Relaxed structures from a DFT study of interstitial H near the interface of SiO2 on Si(001) (model 2)

They can include metastable forms and reference structures, such as a clean host or a free molecule. Learned potentials proposed many of the starting structures, and made any amorphous part.

A periodic cell (H7O84Si167, charge +1), relaxed in r2SCAN:
258
Lattice="12.1738 0 0 0 12.1738 0 0.0833 -0.0539 29.9199" pbc="T T T"
H 12.118 8.179 0.057
Si 9.062 6.951 0.213
Si 7.023 10.749 0.542
Si 4.102 5.248 0.673
O 7.845 7.936 0.663
Si 0.929 0.409 0.819
O 8.595 5.577 0.932
H 3.52 1.234 1.118
Si 10.056 3.009 1.091
O 3.857 6.8 1.06
Si 11.158 7.755 1.092
O 2.039 11.423 1.144
Si 4.905 1.76 1.221
Si 0.019 4.096 1.219
Si 10.904 11.645 1.259
Si 7.309 8.843 1.94
O 2.979 9.1 1.888
Si 6.141 0.054 2.214
Si 8.727 4.59 2.232
Si 1.127 2.335 2.299
Si 4.731 3.758 2.374
Si 3.533 7.65 2.415
Si 9.914 1.15 2.482
Si 12.048 6.067 2.463
Si 10.987 9.655 2.465
Si 2.507 10.565 2.455
Si 6.732 4.271 3.536
Si 5.581 7.999 3.507
Si 7.923 0.661 3.636
Si 9.025 9.187 3.62
Si 4.347 11.496 3.616
Si 2.95 3.003 3.682
Si 1.789 6.674 3.704
Si 10.267 5.457 3.821
Si 0.629 10.222 3.828
Si 11.64 1.811 3.875
Si 6.122 6.125 4.897
Si 3.67 1.161 4.977
Si 7.301 2.476 4.992
Si 9.631 7.348 5.043
Si 4.931 9.712 5.017
Si 8.484 10.992 5.017
Si 2.384 4.837 5.051
Si 0.041 12.105 5.129
Si 10.964 3.654 5.158
Si 1.214 8.428 5.168
Si 4.284 5.477 6.308
Si 1.887 0.56 6.418
Si 5.48 1.826 6.351
Si 9.105 3.032 6.426
Si 7.849 6.701 6.404
Si 11.493 7.885 6.431
Si 3.095 9.091 6.403
Si 6.698 10.357 6.405
Si 10.328 11.537 6.403
Si 0.61 4.268 6.485
Si 6.088 0.008 7.74
Si 4.875 3.657 7.716
Si 3.673 7.268 7.745
Si 9.731 1.191 7.761
Si 1.243 2.395 7.77
Si 8.493 4.871 7.765
Si 12.134 6.086 7.816
Si 7.273 8.528 7.769
Si 10.93 9.725 7.78
Si 2.475 10.916 7.775
Si 7.914 0.581 9.111
Si 11.577 1.774 9.117
Si 3.061 3.034 9.114
Si 6.681 4.246 9.126
Si 1.824 6.71 9.119
Si 5.458 7.913 9.132
Si 9.102 9.117 9.126
Si 0.613 10.328 9.114
Si 4.285 11.565 9.122
Si 10.311 5.458 9.155
Si 3.66 1.199 10.491
Si 7.284 2.386 10.466
Si 10.937 3.595 10.462
Si 2.434 4.87 10.454
Si 6.093 6.096 10.477
Si 9.72 7.314 10.492
Si 1.216 8.529 10.504
Si 4.862 9.75 10.494
Si 8.52 10.943 10.491
Si 12.185 12.129 10.509
Si 9.113 2.955 11.814
Si 0.594 4.246 11.786
Si 4.265 5.479 11.814
Si 6.69 10.364 11.843
Si 1.851 0.558 11.87
Si 5.478 1.785 11.864
Si 7.904 6.728 11.853
Si 11.538 7.936 11.856
Si 3.033 9.175 11.866
Si 10.354 11.501 11.873
Si 1.236 2.433 13.133
Si 8.499 4.821 13.09
Si 12.117 6.065 13.13
Si 3.678 7.326 13.146
Si 9.7 1.132 13.216
Si 4.898 3.654 13.167
Si 7.349 8.599 13.222
Si 10.969 9.719 13.326
Si 2.418 10.935 13.343
Si 6.029 12.123 13.262
Si 1.788 6.734 14.388
Si 11.591 1.79 14.453
Si 3.076 3.022 14.485
Si 6.736 4.26 14.52
Si 10.265 5.431 14.467
Si 5.511 7.963 14.509
Si 7.858 0.514 14.607
Si 9.129 9.165 14.713
Si 4.259 11.48 14.736
Si 0.59 10.341 14.766
Si 2.536 4.957 15.684
Si 10.945 3.592 15.776
Si 6.368 6.203 15.791
Si 3.666 1.263 15.938
Si 7.388 2.448 15.857
Si 9.401 7.113 15.878
Si 12.124 0.136 16.022
Si 1.142 8.348 15.982
Si 4.856 9.569 16.121
Si 8.477 10.982 16.168
O 7.865 6.648 16.442
Si 0.587 4.497 16.928
Si 4.212 6.071 16.97
Si 11.476 7.289 17.146
Si 5.55 1.955 17.181
Si 9.333 2.6 17.199
Si 10.085 0.272 17.27
Si 1.802 0.876 17.327
Si 3.191 8.249 17.294
O 12.129 5.852 17.617
Si 6.737 9.955 17.556
O 5.189 3.273 18.091
O 6.029 0.847 18.257
H 2.158 11.976 18.284
Si 1.33 2.939 18.458
Si 4.332 4.499 18.641
O 11.326 8.073 18.552
O 9.111 3.382 18.651
O 3.001 8.52 18.906
Si 6.011 11.605 19.031
O 2.832 3.692 19.171
O 9.893 10.158 19.195
O 8.821 7.84 19.437
Si 7.27 8.39 19.361
Si 10.473 11.651 19.427
O 6.241 7.113 19.505
Si 10.23 8.637 19.574
O 4.509 11.399 19.623
O 0.518 2.9 19.851
O 12.048 11.684 19.874
H 2.778 3.693 20.141
O 4.835 4.954 20.101
Si 8.881 3.211 20.251
O 7.05 11.694 20.275
O 7.878 1.978 20.509
Si 2.925 8.342 20.517
H 7.039 9.195 20.582
O 9.633 0.069 20.683
Si 5.373 6.387 20.68
O 2.312 0.05 20.82
O 10.306 2.887 20.945
Si 8.101 0.467 21.049
O 8.227 4.501 20.984
O 4.056 7.273 21.016
O 1.431 7.914 20.952
O 10.957 8.651 21.006
Si 3.645 11.291 20.984
Si 11.87 2.725 21.244
O 3.233 9.754 21.217
Si 0.737 12.083 21.201
Si 12.187 7.897 21.743
O 0.135 1.283 21.808
O 11.722 6.351 21.8
O 6.294 5.988 21.949
O 4.551 11.744 22.229
O 0.134 3.838 22.304
Si 7.334 4.784 22.326
O 0.657 10.937 22.304
H 7.909 0.357 22.495
O 6.573 3.413 22.756
Si 12.01 5.28 22.964
O 0.11 8.603 23.205
O 8.245 5.225 23.589
Si 12.218 10.183 23.584
O 1.159 5.78 23.717
Si 4.592 0.015 23.781
O 4.951 1.584 23.763
O 10.711 10.738 23.791
O 10.81 5.292 24.02
Si 6.109 2.639 24.112
O 3.133 11.908 24.42
Si 9.421 4.782 24.626
O 5.709 11.4 24.62
O 9.542 3.167 24.718
O 7.33 1.841 24.828
O 8.202 10.64 24.766
O 0.964 10.479 24.887
O 3.242 5.212 25.005
O 5.61 6.352 24.965
O 6.316 8.88 24.951
Si 9.723 11.089 25.029
O 5.5 3.747 25.101
O 9.668 0.533 25.227
Si 1.659 5.401 25.196
Si 8.834 1.907 25.444
Si 6.724 10.391 25.35
Si 4.744 5.098 25.514
Si 2.388 10.971 25.503
O 0.975 3.976 25.602
Si 6.049 7.604 25.889
O 3.32 9.706 25.884
O 9.201 5.45 26.082
O 1.287 6.621 26.195
O 10.303 10.171 26.223
O 2.923 2.472 26.535
O 7.387 7.252 26.722
O 0.458 1.554 26.812
Si 1.384 2.909 26.764
O 4.86 7.907 26.939
O 2.153 11.753 26.893
O 8.77 2.231 27.021
O 6.668 10.541 26.979
O 4.718 5.163 27.128
H 3.624 2.612 27.18
Si 8.275 6.025 27.282
Si 3.733 8.997 27.292
O 12.017 8.5 27.493
Si 1.092 7.43 27.591
Si 11.126 9.871 27.573
Si 0.9 0.23 27.674
O 7.296 4.817 27.761
O 12.002 11.209 27.846
O 2.425 8.298 27.932
O 5.426 2.918 28.083
O 1.149 3.692 28.141
Si 5.763 4.51 28.161
O 5.5 0.297 28.264
O 4.415 10.057 28.322
Si 5.83 10.87 28.36
O 9.277 0.149 28.492
Si 8.873 1.719 28.537
O 9.152 6.589 28.525
O 0.919 6.276 28.731
O 10.002 9.784 28.762
Si 5.859 1.675 29.045
O 1.267 0.745 29.168
O 7.454 1.822 29.297
Si 1.31 4.785 29.299
O 9.876 2.645 29.4
O 5.49 5.125 29.62
Si 9.388 11.092 29.583
O 2.879 4.717 29.756

A periodic cell (H7O84Si167, charge +1), relaxed in r2SCAN:
258
Lattice="12.1738 0 0 0 12.1738 0 0.0833 -0.0539 29.9199" pbc="T T T"
H 12.117 8.18 0.054
Si 9.06 6.952 0.222
Si 7.027 10.747 0.546
Si 4.094 5.249 0.663
O 7.844 7.938 0.67
Si 0.931 0.411 0.814
O 8.592 5.58 0.942
H 3.522 1.23 1.128
Si 10.051 3.01 1.096
O 3.862 6.802 1.055
Si 11.159 7.758 1.092
O 2.042 11.427 1.14
Si 4.908 1.758 1.219
Si 0.012 4.098 1.22
Si 10.908 11.646 1.259
Si 7.312 8.847 1.946
O 2.985 9.105 1.883
Si 6.145 0.056 2.214
Si 8.727 4.592 2.24
Si 1.129 2.339 2.294
Si 4.733 3.762 2.364
Si 3.537 7.654 2.409
Si 9.917 1.151 2.483
Si 12.05 6.071 2.462
Si 10.992 9.658 2.465
Si 2.511 10.569 2.451
Si 6.73 4.279 3.535
Si 5.581 8.007 3.506
Si 7.925 0.667 3.635
Si 9.03 9.194 3.62
Si 4.349 11.503 3.613
Si 2.952 3.012 3.675
Si 1.792 6.682 3.7
Si 10.27 5.463 3.822
Si 0.635 10.228 3.826
Si 11.644 1.817 3.873
Si 6.124 6.134 4.894
Si 3.674 1.172 4.971
Si 7.303 2.485 4.988
Si 2.389 4.846 5.047
Si 9.635 7.357 5.041
Si 4.932 9.721 5.014
Si 8.488 11 5.014
Si 0.048 12.112 5.125
Si 10.969 3.661 5.156
Si 1.22 8.435 5.166
Si 5.482 1.84 6.346
Si 4.287 5.49 6.306
Si 1.892 0.573 6.413
Si 9.106 3.045 6.422
Si 7.851 6.716 6.4
Si 11.496 7.895 6.427
Si 3.099 9.103 6.403
Si 6.698 10.371 6.398
Si 10.332 11.548 6.395
Si 0.614 4.28 6.481
Si 6.092 0.024 7.732
Si 4.881 3.672 7.712
Si 3.679 7.282 7.745
Si 9.736 1.202 7.751
Si 1.249 2.41 7.764
Si 8.497 4.889 7.759
Si 12.137 6.098 7.812
Si 7.273 8.546 7.762
Si 10.931 9.737 7.772
Si 2.478 10.931 7.772
Si 7.92 0.595 9.1
Si 11.58 1.792 9.105
Si 3.066 3.052 9.107
Si 6.687 4.267 9.121
Si 1.827 6.728 9.114
Si 5.465 7.932 9.132
Si 9.1 9.139 9.118
Si 0.609 10.346 9.104
Si 4.29 11.585 9.114
Si 10.312 5.477 9.152
Si 7.301 2.406 10.45
Si 2.44 4.889 10.447
Si 3.667 1.219 10.482
Si 10.941 3.611 10.453
Si 6.103 6.117 10.479
Si 9.717 7.34 10.482
Si 1.215 8.55 10.494
Si 4.869 9.773 10.489
Si 8.523 10.964 10.488
Si 12.18 12.148 10.498
Si 1.848 0.576 11.849
Si 5.499 1.809 11.838
Si 9.123 2.968 11.813
Si 0.597 4.267 11.771
Si 4.267 5.509 11.809
Si 11.529 7.974 11.841
Si 6.696 10.38 11.843
Si 7.918 6.737 11.861
Si 3.03 9.211 11.85
Si 10.349 11.539 11.874
Si 1.232 2.445 13.11
Si 4.922 3.677 13.138
Si 8.527 4.828 13.099
Si 12.098 6.093 13.094
Si 3.66 7.365 13.131
Si 6.045 -0.017 13.245
Si 9.705 1.162 13.241
Si 7.356 8.611 13.224
Si 10.969 9.761 13.316
Si 2.411 10.965 13.333
Si 1.743 6.793 14.349
Si 3.093 3.031 14.419
Si 11.609 1.821 14.472
Si 6.75 4.278 14.511
Si 10.305 5.421 14.48
Si 5.493 7.997 14.507
Si 7.849 0.539 14.628
Si 9.146 9.185 14.711
Si 4.261 11.542 14.697
Si 0.577 10.406 14.77
Si 2.527 4.976 15.548
Si 11.033 3.616 15.834
Si 6.421 6.23 15.782
Si 3.667 1.304 15.91
Si 7.382 2.482 15.883
Si 9.446 7.123 15.857
Si 1.09 8.407 15.967
Si 12.156 0.198 16.068
Si 4.873 9.67 16.088
Si 8.491 10.992 16.176
O 7.903 6.686 16.433
Si 4.196 6.226 16.677
Si 0.737 4.477 16.997
Si 5.504 2.029 17.192
Si 9.351 2.636 17.189
Si 11.487 7.259 17.174
Si 3.181 8.352 17.154
Si 10.093 0.295 17.29
Si 1.854 0.97 17.374
O 0.084 5.87 17.597
Si 6.728 9.971 17.562
O 5.009 3.395 17.995
H 2.252 12.014 18.249
O 5.954 0.949 18.323
O 3.703 5.629 18.287
Si 1.72 3.062 18.624
O 9.063 3.452 18.608
O 11.193 7.898 18.627
H 3.346 6.379 18.815
O 3.014 8.186 18.83
Si 3.941 4.059 19.003
Si 6.032 11.658 19.016
O 9.932 10.11 19.129
Si 7.091 8.283 19.386
Si 10.502 11.6 19.419
O 6.15 6.91 19.482
O 8.677 7.883 19.556
Si 10.139 8.593 19.611
O 4.554 11.363 19.617
O 12.084 11.621 19.844
O 0.861 3.106 20.006
Si 8.997 3.205 20.211
O 7.094 11.712 20.242
O 4.717 4.651 20.303
O 8.024 1.953 20.493
Si 2.908 8.207 20.472
H 6.688 9.069 20.578
O 10.496 2.853 20.69
Si 5.305 6.15 20.683
O 9.683 12.135 20.716
O 2.352 12.111 20.796
O 1.385 7.897 20.902
Si 8.168 0.441 21.044
O 8.376 4.452 21.046
O 3.975 7.065 20.971
O 10.895 8.622 21.031
Si 3.681 11.19 20.96
O 3.302 9.627 21.085
Si 12.015 2.758 21.21
Si 0.772 12.041 21.166
O 0.222 1.278 21.72
Si 12.151 7.869 21.73
O 11.71 6.317 21.804
O 6.308 5.86 21.915
O 4.554 11.589 22.245
Si 7.393 4.708 22.33
O 0.656 10.926 22.298
O 12.194 3.786 22.421
H 7.933 0.341 22.485
O 6.663 3.314 22.73
Si 11.978 5.269 22.998
O 0.116 8.586 23.183
O 8.228 5.204 23.624
Si 12.22 10.164 23.573
O 4.993 1.509 23.694
O 1.144 5.772 23.72
O 10.711 10.713 23.789
Si 4.602 12.123 23.771
Si 6.13 2.578 24.079
O 10.788 5.342 24.067
O 3.138 11.891 24.418
O 5.705 11.359 24.648
O 9.545 3.156 24.717
Si 9.415 4.774 24.653
O 8.206 10.624 24.767
O 7.332 1.806 24.854
O 5.616 6.323 24.941
O 0.966 10.457 24.876
O 5.477 3.707 25.018
O 3.241 5.199 24.987
O 6.334 8.847 24.962
Si 9.728 11.073 25.027
O 9.68 0.518 25.223
Si 1.661 5.392 25.192
Si 8.845 1.891 25.446
Si 6.736 10.358 25.364
Si 4.748 5.061 25.471
Si 2.385 10.956 25.498
O 0.972 3.972 25.609
Si 6.042 7.565 25.885
O 3.314 9.691 25.885
O 9.194 5.42 26.116
O 1.299 6.614 26.194
O 10.303 10.16 26.226
O 2.917 2.463 26.536
O 7.363 7.209 26.742
O 0.451 1.545 26.811
Si 1.378 2.9 26.765
O 4.838 7.87 26.919
O 2.147 11.744 26.884
O 8.79 2.221 27.022
O 6.687 10.51 26.993
O 4.739 5.117 27.086
H 3.618 2.604 27.182
Si 8.265 5.997 27.307
Si 3.73 8.973 27.288
O 12.016 8.49 27.49
Si 1.09 7.421 27.588
Si 11.125 9.861 27.574
Si 0.897 0.222 27.669
O 7.303 4.778 27.788
O 12.001 11.199 27.848
O 2.421 8.287 27.939
O 5.417 2.889 28.077
O 1.144 3.676 28.147
Si 5.76 4.481 28.15
O 5.5 0.269 28.265
O 4.428 10.023 28.318
Si 5.838 10.844 28.364
O 9.286 0.143 28.495
Si 8.877 1.711 28.538
O 9.145 6.582 28.538
O 0.902 6.266 28.725
O 10.004 9.776 28.766
Si 5.858 1.651 29.04
O 1.268 0.74 29.162
O 7.452 1.804 29.288
Si 1.297 4.778 29.297
O 9.869 2.644 29.406
O 5.468 5.118 29.596
Si 9.392 11.086 29.586
O 2.864 4.722 29.759

A periodic cell (H7O84Si167, charge -1), relaxed in r2SCAN:
258
Lattice="12.1738 0 0 0 12.1738 0 0.0833 -0.0539 29.9199" pbc="T T T"
H 12.124 8.176 0.049
Si 9.073 6.946 0.196
Si 7.03 10.745 0.533
Si 4.113 5.245 0.663
O 7.855 7.928 0.653
Si 0.939 0.406 0.812
O 8.612 5.567 0.91
O 3.862 6.795 1.049
H 3.535 1.23 1.099
Si 10.067 3.005 1.085
Si 11.166 7.752 1.086
O 2.048 11.418 1.135
Si 4.919 1.759 1.213
Si 0.03 4.096 1.217
Si 10.913 11.64 1.251
Si 7.319 8.836 1.933
O 2.989 9.097 1.875
Si 6.151 0.05 2.207
Si 8.738 4.588 2.222
Si 1.138 2.331 2.294
Si 4.74 3.755 2.366
Si 3.542 7.647 2.408
Si 2.516 10.561 2.449
Si 9.925 1.146 2.476
Si 12.057 6.066 2.461
Si 10.996 9.652 2.459
Si 6.743 4.27 3.528
Si 5.59 7.996 3.499
Si 7.933 0.656 3.631
Si 9.033 9.184 3.615
Si 4.356 11.492 3.609
Si 2.961 3.001 3.677
Si 1.799 6.674 3.701
Si 10.274 5.455 3.816
Si 0.639 10.219 3.823
Si 11.65 1.808 3.871
Si 6.132 6.121 4.892
Si 3.682 1.158 4.971
Si 7.311 2.473 4.985
Si 2.393 4.836 5.047
Si 9.64 7.346 5.042
Si 4.941 9.71 5.011
Si 8.493 10.988 5.015
Si 0.051 12.102 5.127
Si 10.973 3.651 5.154
Si 1.224 8.427 5.166
Si 5.49 1.824 6.348
Si 4.293 5.474 6.306
Si 1.9 0.557 6.414
Si 9.113 3.027 6.424
Si 7.857 6.698 6.402
Si 11.503 7.882 6.432
Si 3.106 9.089 6.402
Si 6.704 10.354 6.403
Si 10.338 11.534 6.403
Si 0.62 4.267 6.482
Si 6.095 0.005 7.739
Si 4.886 3.653 7.714
Si 3.683 7.266 7.744
Si 9.738 1.186 7.763
Si 1.258 2.394 7.764
Si 8.501 4.867 7.764
Si 12.144 6.084 7.819
Si 7.277 8.524 7.766
Si 10.94 9.722 7.782
Si 2.488 10.915 7.776
Si 7.918 0.576 9.114
Si 11.592 1.775 9.108
Si 3.073 3.031 9.114
Si 6.688 4.245 9.127
Si 1.838 6.707 9.122
Si 5.466 7.909 9.136
Si 9.107 9.113 9.121
Si 0.627 10.324 9.116
Si 4.295 11.565 9.13
Si 10.319 5.454 9.154
Si 3.676 1.203 10.5
Si 7.291 2.385 10.468
Si 10.951 3.59 10.46
Si 2.454 4.867 10.458
Si 6.099 6.092 10.485
Si 9.716 7.309 10.487
Si 1.235 8.527 10.511
Si 4.869 9.745 10.501
Si 8.515 10.931 10.492
Si 12.2 12.133 10.502
Si 9.124 2.958 11.809
Si 0.613 4.243 11.783
Si 4.276 5.476 11.832
Si 11.54 7.929 11.837
Si 10.36 11.504 11.849
Si 1.861 0.559 11.876
Si 5.49 1.8 11.881
Si 7.91 6.721 11.862
Si 3.053 9.16 11.889
Si 6.693 10.338 11.861
Si 1.258 2.437 13.143
Si 8.499 4.812 13.094
Si 12.132 6.067 13.115
Si 9.709 1.127 13.2
Si 4.941 3.671 13.201
Si 3.716 7.319 13.184
Si 7.312 8.561 13.255
Si 10.975 9.724 13.287
Si 2.433 10.935 13.35
Si 6.037 12.119 13.256
Si 11.592 1.791 14.442
Si 10.291 5.41 14.445
Si 1.793 6.74 14.382
Si 3.101 3.033 14.497
Si 7.867 0.514 14.598
Si 6.749 4.349 14.565
Si 5.544 7.827 14.603
Si 9.143 9.165 14.668
Si 0.582 10.334 14.742
Si 4.277 11.493 14.746
Si 2.408 4.926 15.676
Si 7.368 2.455 15.818
Si 10.917 3.566 15.785
Si 9.48 7.135 15.829
Si 12.134 0.126 15.992
Si 3.659 1.27 15.963
Si 1.159 8.365 15.973
Si 6.405 6.159 16.098
Si 4.886 9.56 16.087
Si 8.489 10.965 16.142
O 8.011 6.683 16.462
Si 0.54 4.436 16.963
Si 11.499 7.286 17.116
Si 10.09 0.261 17.229
Si 5.561 1.983 17.19
Si 9.296 2.573 17.176
Si 1.772 0.879 17.322
Si 3.199 8.351 17.285
Si 3.599 6.019 17.356
Si 6.751 9.936 17.53
O 12.007 5.801 17.575
O 5.313 3.316 18.089
H 2.259 6.096 18.147
O 6.05 0.835 18.232
H 2.144 11.918 18.207
Si 1.447 2.951 18.513
O 11.34 8.068 18.532
O 9.111 3.326 18.655
Si 4.227 4.316 18.752
O 3.008 8.726 18.89
Si 6.032 11.595 19
O 2.903 3.417 19.108
O 9.901 10.154 19.176
Si 7.273 8.357 19.331
O 8.834 7.834 19.434
Si 10.489 11.647 19.384
O 6.273 7.069 19.486
Si 10.241 8.631 19.546
O 4.539 11.389 19.62
O 0.422 2.874 19.776
O 12.058 11.664 19.855
O 4.875 4.873 20.136
Si 8.879 3.195 20.253
O 7.072 11.678 20.25
O 7.869 1.971 20.548
Si 2.954 8.383 20.472
H 7.026 9.17 20.547
O 9.652 0.079 20.641
Si 5.366 6.333 20.623
O 2.325 0.02 20.801
O 4.056 7.262 20.907
O 1.452 7.968 20.917
Si 8.119 0.448 21.025
O 10.285 2.894 20.994
O 8.216 4.498 20.967
O 10.966 8.652 20.985
Si 3.67 11.286 20.971
Si 11.873 2.726 21.199
Si 0.748 12.089 21.168
O 3.297 9.746 21.268
Si 12.213 7.911 21.7
O 0.146 1.284 21.782
O 11.767 6.36 21.768
O 6.283 6.003 21.938
O 4.567 11.783 22.217
O 0.139 3.83 22.283
Si 7.317 4.796 22.294
O 0.661 10.955 22.293
H 7.946 0.296 22.473
O 6.568 3.423 22.756
Si 12.026 5.274 22.92
O 0.122 8.605 23.177
O 8.236 5.226 23.571
Si 12.227 10.182 23.553
O 1.159 5.769 23.713
Si 4.596 0.028 23.767
O 4.95 1.597 23.8
O 10.716 10.729 23.783
O 10.812 5.304 23.974
Si 6.117 2.652 24.106
O 3.139 11.908 24.411
Si 9.427 4.793 24.584
O 5.709 11.407 24.615
O 9.558 3.178 24.709
O 7.341 1.851 24.824
O 8.208 10.646 24.766
O 6.321 8.888 24.945
O 0.965 10.472 24.872
O 3.241 5.192 25.02
O 5.595 6.367 24.956
Si 9.732 11.094 25.013
O 5.522 3.757 25.114
O 9.679 0.538 25.214
Si 1.656 5.389 25.184
Si 6.726 10.401 25.338
Si 8.849 1.917 25.425
Si 4.75 5.103 25.507
Si 2.387 10.966 25.48
O 0.974 3.966 25.607
Si 6.052 7.611 25.878
O 3.321 9.702 25.871
O 9.212 5.459 26.052
O 1.289 6.611 26.191
O 10.308 10.18 26.218
O 2.916 2.442 26.566
O 7.392 7.25 26.707
O 0.455 1.547 26.814
Si 1.38 2.902 26.767
O 4.873 7.92 26.941
O 2.152 11.743 26.877
O 8.792 2.232 27.008
O 6.67 10.545 26.971
O 4.733 5.176 27.125
H 3.63 2.66 27.175
Si 8.289 6.025 27.256
Si 3.736 9.003 27.281
O 12.022 8.496 27.484
Si 1.099 7.426 27.579
Si 11.13 9.868 27.562
Si 0.908 0.222 27.666
O 7.312 4.818 27.748
O 12.009 11.202 27.848
O 2.43 8.297 27.92
O 5.437 2.925 28.074
O 1.141 3.688 28.143
Si 5.779 4.517 28.15
O 5.511 0.302 28.256
O 4.413 10.069 28.311
Si 5.835 10.874 28.35
O 9.286 0.148 28.484
Si 8.888 1.719 28.522
O 9.162 6.59 28.505
O 0.93 6.276 28.726
O 10.005 9.78 28.752
Si 5.872 1.681 29.035
O 1.28 0.736 29.16
O 7.467 1.828 29.279
Si 1.318 4.784 29.297
O 9.891 2.642 29.391
O 5.505 5.128 29.612
Si 9.395 11.09 29.575
O 2.894 4.715 29.737
